Compound	Space group	Case	Theory	Distance from Cr to its nearest atom (at the core, charge +1) [Å]	Löwdin charge of Cr (at the core, charge +1) [e]	Hirshfeld moment of Cr (at the core, charge +1) [μB]	Distance of its best site from the core's centre (charge +1) [Å]	Excess Voronoi volume of its best site in the clean core (charge +1) [%]
Si	Fd-3m	interstitial Cr at the 90° Shockley partial, Burgers vector 1/6⟨112⟩, line along ⟨110⟩, glide plane (111), core structure: glide set, with the single-period reconstruction, one defect per 15.4 Å of line	r2SCAN meta-GGA	2.56	0.78	3.84	3.0	1.7